| formula | system | functional | remark | distance between the tantalum solute and its closest iridium neighbor [angstrom] | net Bader charge of the Ta solute [e] | site volume of the Ta solute from Voronoi tessellation [Å3] |
|---|---|---|---|---|---|---|
| Ta at the Ir/α-Al2O3 coincidence phase boundary, (111) plane of Ir against the Al-terminated (0001) plane of α-Al2O3 | optimal segregation site, A = 0.77 nm² per solute, coincidence lattice of 3:1 surface meshes, azimuthal rotation 30°, Al2O3 strained by -1.1% and -1.1% | DFT (r2SCAN) | an idealized interface, with no sites tried inside the Al2O3 | 2.70 | 1.81 | 14.2 |